Compound & Space group & System & Theory & Remark & Calculated energy band gap [eV] \\
\hline
CaMgH4 & P21/m & -1.5% (010) biaxial strain & LDA & doubtful: it relaxed to a cell whose proportions differ from the given one's by over 8% & 1.86 \\